Simulation summary

Q: What does PBE give for an ultrathin sheet of Sn$_2$GeSe$_6$ (remark: without LO-TO splitting)?
A: The maximum zone-center phonon frequency (no LO-TO splitting) is 265 cm-1.

Q: What does PET-OMat-S (machine-learned potential) give for Cd$_3$Na$_2$Se$_4$ (P$\bar{4}$3m) (remark: without LO-TO splitting)?
A: The maximum zone-center phonon frequency (no LO-TO splitting) is 249 cm-1.

Task: estimate the PBEsol result for PtOS (P4/nmm) (remark: without LO-TO splitting).
Answer: maximum zone-center phonon frequency (no LO-TO splitting) 425 cm-1

Q: What does PET-OMAD-S (machine-learned potential) give for PdCoSi4 (P4/mmm) (+2.25% biaxial strain in the (001) plane) (remark: without LO-TO splitting)?
A: The maximum zone-center phonon frequency (no LO-TO splitting) is 392 cm-1.

Q: What does PBEsol give for L10 AlTi (external pressure of 9 GPa) (remark: without LO-TO splitting)?
A: The maximum zone-center phonon frequency (no LO-TO splitting) is 352 cm-1.

Experiment gives TiO2 (P42/mnm) a highest zone-centre phonon of 24.78 THz (rutile, B2g mode, Raman scattering).
Task: estimate the PBE result for rutile TiO$_2$ (P4$_2$/mnm) (remark: without LO-TO splitting).
Answer: maximum zone-center phonon frequency (no LO-TO splitting) 769 cm-1

Q: What does rigid-ion Morse (force field) give for BaSrZr2O6 (P4/mmm) (remark: without LO-TO splitting)?
A: The maximum zone-center phonon frequency (no LO-TO splitting) is 871 cm-1.

Task: estimate the MACE-MPA-0 (machine-learned potential) result for ordered Si$_{0.5}$Sn$_{0.5}$ (Pmma) (-3% strain applied along the [010] axis) (remark: without LO-TO splitting).
Answer: maximum zone-center phonon frequency (no LO-TO splitting) 376 cm-1

Task: estimate the MACE-MPA-0 (machine-learned potential) result for Ti$_2$TaBa$_3$O$_9$ (P4/mmm) (remark: without LO-TO splitting).
Answer: maximum zone-center phonon frequency (no LO-TO splitting) 555 cm-1

Q: What does PET-OMat-S (machine-learned potential) give for half-Heusler HfPdSn (F-43m) (remark: without LO-TO splitting)?
A: The maximum zone-center phonon frequency (no LO-TO splitting) is 181 cm-1.

Task: estimate the PBEsol result for InGa$_2$SbAs$_2$ (P3m1) (remark: without LO-TO splitting).
Answer: maximum zone-center phonon frequency (no LO-TO splitting) 244 cm-1

Task: estimate the LDA result for MoSeTe (P$\bar{6}$m2) (+2% equibiaxial strain in (0001), other strain components zero) (remark: without LO-TO splitting).
Answer: maximum zone-center phonon frequency (no LO-TO splitting) 326 cm-1